First-principles data

With HSE06, we obtain for Zn substituting for Cd in BeCd2O3 (Cmc21) (1 in 16) a ΔE_sub of -0.85 eV.
With r2SCAN+D3(BJ)-ATM, we obtain for a carbon-for-oxygen substitution (2-fold site) in Ba₅V₅O₁₄ (P3̄m1) (site fraction 1/14) a ΔE_sub of 6.35 eV.